Crystal  Space group  Case  Functional  Remark  Result
monoclinic P21/c Hf0.25Zr0.75O2 with 6.25% cation-site Al doping and 1.56% of O sites vacant for charge compensation  -  fully relaxed, single Zr23Hf7Al2O63 SQS  LDA  not checked against measurements  calculated bandgap (counting any defect levels) 3.62 eV
InP (indium monophosphide)  F-43m  periodically ordered alloy containing 1 N_P per 8 P lattice sites, cell formula In8P7N, SG F-43m, charge 0, tensile axis [111], other σij = 0  r²SCAN  past the peak, where the crystal may have given way  strain energy at 10.3% tensile strain 82.0 meV atom⁻¹
alpha-cristobalite SiO2 (101) surface carrying 4.9 × 10¹⁴ single silanols/cm²  -  band of the antisymmetric deformation of CH3 bonded to Si (6 modes per cell) at the reacting site before the step O-SiMe3* + SiH2Cl2 → O-SiH2Cl* + SiMe3Cl (earlier: SiMe3(NMe2) binds at O-H and loses NMe2 as HNMe2), computational cell 1.6 nm² in area  PBEsol  not checked against measurements; rough, from few k-points  sum of the two in-plane components of the infrared intensity per cell 6.0 km/mol
amorphous In-Ga oxide (In:Ga = 1:2)  -  O atom (bonded to 3 Ga at 1.85 to 1.92 Å), defect-free, quenched sample 4  r2SCAN with semicore states  such values missed their lab check; a learned potential made the glass  C_Q (e²qQ/h) of ¹⁷O 6.57 MHz
N2H4(ads) → NH2NH(ads) + H(ads) on Ru(10-15) at a NH precoverage of 8.9 nm⁻²  -  slab area 1.35 × 10⁻¹⁴ cm² per cell  harmonic transition-state theory on r2SCAN+rVV10//rev-vdW-DF2  the same calculation in rev-vdW-DF2 missed its lab check on clean surfaces' barriers; any barrier to entering the layer is left out  log10 of the reactive sticking coefficient at 300 °C, neglecting site blocking by the layer 0.0
4H-SiC  P63mc  vanadium (V, which isn't a vacancy) on Si's site next to a vacancy of C, 4H polytype, charge 0, spin 1/2, on the hexagonal site of C and the hexagonal site of Si, about Cs symmetry  HSE06  -  summed spin population Σρ(C) -0.10 electrons; summed spin population Σρ(Si) -0.19 electrons; summed spin population Σρ(V) 1.29 electrons
a-InGaO (In:Ga = 1:1)  -  Ga atom (bonded to 4 O; 3.91 Å from the defect) at an O vacancy holding one H (charge -1; as H on metal; the missing O was bonded to 1 In and 2 Ga; nearest metals Ga at 1.6 Å, Ga at 1.6 Å, In at 2.3 Å, In at 3.4 Å and Ga at 3.6 Å)  LAK on r2SCAN geometries  such values missed their lab check; a learned potential made the glass; metals trap two of the electrons, and in HSE06 such forms are almost never as stable as charge +1  ⁷¹Ga QCC (C_Q) 9.4 MHz
OsO4 + GeH4 → OsO2(GeH3O)(OH) (addition, gas phase)  -  -  PW6B95-D3(BJ)//ωB97X-D3(BJ)  not checked against measurements  enthalpy change from reactants to products at 298 K -149.4 kJ mol⁻¹